At the B3LYP-D4/C-PCM level, the Si-Si oxidation step for SiGe in aqueous H2O2 (cluster model: SiH(GeH3)2-SiH3) (3 additional explicit water molecules, 1 M etchant, single-step oxidation) (remark: this method missed its lab check) shows an increase in Gibbs energy at 25 °C across the pair of points setting the barrier in ωB97M-V of 132.7 kJ mol⁻¹.

According to ωB97M-V//PBE0-D3(BJ), gaseous Rh(Me-amd)(cod) (Me-amd: N,N'-dimethylacetamidinato, cod: 1,5-cyclooctadiene) has a spin multiplicity 2S+1 of the electronic ground state of 1.

According to HSE06 on r²SCAN geometries, a Zn atom (bonded to 4 O; 2.42 Å from the defect) at an O vacancy holding one H (charge -1; as H on metal; the missing O was bonded to 1 Ga and 3 Zn; nearest metals Ga at 1.5 Å, Zn at 1.7 Å, Zn at 1.8 Å, Zn at 2.0 Å and Ga at 3.3 Å) in amorphous Ga-Zn-O with Ga:Zn = 1:1 (remark: such values missed their lab check; a learned potential made the glass; metals trap two of the electrons, and in HSE06 such forms are almost never as stable as charge +1) has a C_Q(⁶⁷Zn) of 20.8 MHz.

At the CCSD(T)//ωB97X-D3(BJ) level, the gas-phase dissociative ionization e⁻ + AlMe2(SiH3) → AlMe2 + SiH3⁺ + 2 e⁻ (remark: not checked against measurements) shows a thermodynamic energy threshold E_thr at 0 K of 11.13 eV.

According to LAK on r²SCAN geometries, an O atom (neighbours Zn at 1.97 Å (which has 4 O), In at 2.15 Å (6 O), In at 2.17 Å (6 O); H at 2.26 Å; 2.26 Å from the defect) at interstitial H (charge 0; as H on metal; nearest metals Zn at 1.7 Å, In at 2.5 Å, Zn at 3.1 Å, In at 3.1 Å and In at 3.3 Å) in amorphous InGaZnO_x (In/Ga/Zn molar ratio 5/1/6) (remark: a learned potential made the glass; the structure isn't a minimum in HSE06; this form is never the stable one in HSE06) has a s-like net spin within the atom's PAW radius of 0.007 electrons and a l = 1 projected spin population in the atom's PAW augmentation sphere of 0.220 electrons.

At the r²SCAN+rVV10 level, a slab model of the orthorhombic Pca21 ZrO2 (100) surface (free-standing, 6 cation layers) (polar c axis, coverage of 4 H2O per 26 Å² on each face) (remark: not checked against measurements; some molecules are loosely bound and turn easily; sensitive to the arrangement of H) shows a magnitude of the vacuum potential step across the slab of 1.56 eV and an ionization energy shift with respect to the bare film (referenced to the bulk band edge, average of both faces) of -1.29 eV.

At the PBE0-D3(BJ)//ωB97X-D3(BJ) level, the gas-phase dissociative electron attachment e⁻ + SnCl2(SMe2) → SnCl(SMe2) + Cl⁻ (remark: not checked against measurements) shows a thermodynamic energy threshold E_thr at 0 K of 0.48 eV.

According to RPBE on rescaled r²SCAN geometries, a free-standing 0.51 nm thick (10-10) film of TaN (space group P-6m2) (4 atomic layers, unlike faces with the top one Ta-terminated, 300 K, current along [0001]) (remark: not checked against measurements; a lower magnetic state may have been missed) has a Sharvin conductance per unit width of 4.46 G₀/nm, a ballistic conductance normalised to cross-sectional area of 0.673 ×10¹⁵ S/m², a ballistic conductance per unit area normalised by its bulk value of 24.1 and a conductivity relative to bulk at the same constant relaxation time of 30.4.

At the r²SCAN+rVV10 level, HfBr4 on an a-HfO2 surface with an OH density of 6.7 nm⁻² (coverage 0.84 × 10¹⁴ cm⁻², molecular state) (remark: one small patch, and a learned potential made the glass) shows a shortest Br_ads–Hf_surf bond distance of 2.97 Å, a shortest Hf_ads–O_surf bond distance of 2.13 Å, a closest H···Br hydrogen-bonding contact, surface O-H as donor of 2.40 Å and a largest-magnitude change in Br-Hf bond length on adsorption (signed) of 0.214 Å.

At the ωB97M-V//PBE0-D3(BJ) level, the gas-phase reaction W((CH3)3CN)2(N(CH3)2)2 → WH((CH3)3CN)2(N(CH3)2) + CH3NCH2 (remark: this method missed its lab check on main-group barriers) shows an enthalpy barrier at 298 K for one step of 209.3 kJ mol⁻¹.

According to r2SCAN, a selenium dopant on an oxygen site (Se_O) in alpha-quartz silica (spin-polarized, total moment 2 μB at charge state +2 and 1 μB at charge state +1, not the lowest-energy structure but a metastable one at charge state +2) (remark: one vibration describes it poorly; from an extrapolated curve; such values missed their lab check) has a Huang-Rhys parameter for charge state +2, from the relaxed geometry of charge state +1 of 36.

According to ωB97X-D3(BJ), the gas-phase reaction Al(CH3CH(CH3)O)(CH3)2 + HOSiH2OSiH2OH → Al(OSiH2OSiH2OH)(CH3)2 + CH3CH(CH3)OH (second reactant: a molecular model of a pair of neighbouring silanols; surface modeled: silica) (remark: the new group bends back onto the metal, which a surface may not allow) has an entropy of reaction at 298 K and 1 bar of -40.0 J/(mol K) and a vibrational zero-point term in Δ_rH of 5.3 kJ mol⁻¹.

At the B3LYP-D4/C-PCM with 12 explicit outer waters level, the aqueous species CH4S (singlet; ligand, in any protonation state: methanethiolate) shows a mean H-bond count with outer waters (solute as donor) of 0.0 and a mean H-bond count with outer waters (solute as acceptor) of 1.

At the r2SCAN level, an O atom (bonded to 3 Ga; 3.02 Å from the defect) at interstitial H (charge -1; as H on metal; nearest metals Ga at 1.5 Å, Ga at 2.7 Å, Ga at 2.9 Å, Ga at 3.1 Å and Ga at 3.4 Å) in Ga2O3 in the amorphous state (remark: such values missed their lab check; a learned potential made the glass; usually not the lowest form at this charge) shows a ¹⁷O QCC (C_Q) of 5.11 MHz and an asymmetry parameter of the nuclear quadrupole interaction of 0.44.

According to CCSD(T)//ωB97X-D3(BJ), the gas-phase reaction e + SiCl2Br → SiClBr + Cl⁺ + 2e (remark: not checked against measurements) has a thermodynamic energy threshold E_thr at 0 K of 15.69 eV.

According to HSE06, a copper dopant on a silicon site (Cu_Si) in sinoite (disilicon dinitride oxide) (charge -2, spin 1/2, about C1 symmetry, nucleus: O with 1 Si at 1.57 Å and 1 Cu at 1.85 Å, 1.85 Å from the atom with the most spin) has a ¹⁷O HFC principal value A_ii (lowest in magnitude) of -24.0 MHz, a ¹⁷O principal hyperfine coupling constant (middle by magnitude) of -25.2 MHz, a ¹⁷O HFC principal value A_ii (greatest in magnitude) of -53.5 MHz and a core correction A_1c to the ¹⁷O Fermi-contact hyperfine coupling of 6.78 MHz.

At the RPBE level, Sn cluster with 6 atoms on Ta(110) (minimum-energy configuration found, non-reacted with the surface) (remark: the same calculation in r2SCAN+rVV10 missed its lab check) shows an energy gain per atom on clustering of isolated adatoms (positive if clustering is favourable) of 0.25 eV, a detachment energy of one atom to an isolated adatom of 0.32 eV, an average energy per atom needed to remove all atoms of the cluster from the surface to vacuum as free atoms of 3.84 eV, a dissociation energy into adsorbed 4-atom and 2-atom clusters of 0.17 eV and a dissociation energy into adsorbed 3-atom and 3-atom clusters of 0.32 eV.

According to DD-PBE0, N on O's site in amorphous In-Ga-Zn oxide (In:Ga:Zn = 4:2:3) (at an O site originally bonded to Zn at 1.94 Å, In at 2.12 Å, In at 2.24 Å, In at 2.28 Å) (remark: a learned potential made the glass; not checked against measurements, and a related check on crystals missed; a single hole may be bound too weakly; one site in one model) has an effective two-electron correlation energy (U_eff) of -0.33 eV.

At the optB88-vdW//rev-vdW-DF2 level, the dissociation of adsorbed RuO2 into adsorbed RuO and adsorbed O on the Ru/Si-terminated (110) surface of CsCl-type RuSi (remark: this method puts whole depositions too far uphill; the surface itself rearranges) shows a reaction energy relative to isolated adsorbed species, without coadsorbate interactions of 1.04 eV.

According to optB88-vdW//rev-vdW-DF2, OH adsorbed on Rh(111) precovered with 3.0 CH2CHCH2 per nm² (1.01 nm² cell) (remark: the same calculation in rev-vdW-DF2 missed its lab check on clean surfaces) has a reaction energy of formation from gaseous H2O and gaseous H2 of 0.02 eV and a change in adsorption energy relative to the clean surface (positive = weaker binding) of 0.06 eV.

According to scalar-relativistic PBE0, an isolated Mn⁰–Tc⁰ atom pair (lowest electronic state obtained, classical binary collision, repulsive part of the potential only, energy in the centre-of-mass frame) (remark: not checked against measurements) has a diffusion cross-section Q⁽¹⁾ at E = 100 eV of 3.53 Å², a diffusion cross-section Q⁽¹⁾ at E = 300 eV of 2.32 Å², a diffusion cross-section Q⁽¹⁾ at E = 1000 eV of 1.35 Å² and a diffusion cross-section Q⁽¹⁾ at E = 3000 eV of 0.711 Å².

According to PBEsol, Be-doped wurtzite Zn0.67Mg0.33O with Be on 8.33% of cation sites (0 GPa, Zn28Mg16Be4O48 quasirandom supercell, single configuration, one polar domain) (remark: not checked against measurements) has an e33 of 1.41 C m⁻², an e31 of -0.62 C m⁻², an e15 of -0.44 C m⁻² and a thin-film piezoelectric stress constant e31,f (clamped) of -1.36 C m⁻².

According to ωB97X-D3(BJ), the homogeneous gas reaction MoO2I2 + SiH2Cl2 → MoO(SiH2ClO)ClI2 (addition route) has a distance in the product between the formerly bonded Si and Cl atoms of 3.88 Å, a Mayer's bond order for the ruptured silicon-chlorine bond in the reaction product of 0.00, a distance between the newly bonded Mo and Cl atoms in the product of 2.28 Å, a Mayer bond order between the newly bonded Mo and Cl atoms in the product of 1.08, a distance between the newly bonded Si and O atoms in the product of 1.66 Å and a Mayer bond order between the newly bonded Si and O atoms in the product of 1.01.

According to r²SCAN+rVV10 with HSE06 band edges, the tantalum interstitial (Ta_i) in zinc blende ZnTe (remark: a lower state may be missing) has a highest stable defect charge state of 2 e.